Computed values

At the r²SCAN level, SbO(AsO4) in P212121 shows a Sb a-axis RMS displacement at 298 K of 0.059 angstrom, a r.m.s. amplitude of vibration of antimony parallel to the b axis at 298 K of 0.068 angstrom, a root-mean-square displacement of antimony along the c axis at 298 K of 0.066 angstrom, an As a-axis RMS displacement at 298 K of 0.065 angstrom, a r.m.s. amplitude of vibration of arsenic parallel to the b axis at 298 K of 0.074 angstrom and a root-mean-square displacement of arsenic along the c axis at 298 K of 0.072 angstrom.
According to r²SCAN, FeCuSb in P4/nmm (remark: without LO-TO splitting) has an ω_max(Γ) of 243 cm-1.
At the r2SCAN+rVV10 level, Bi3SiS6 in Cmc21 shows a nearest-neighbour bond length d(Si–S) of 2.10 angstrom and a nearest-neighbour bond length d(Bi–S) of 2.69 angstrom.
At the r²SCAN level, YZrN₂ in R3̄m shows an average second-order on-site IFC of Y atoms of 219 N/m, an average second-order on-site IFC of Zr atoms of 215 N/m and an average second-order on-site IFC of N atoms of 169 N/m.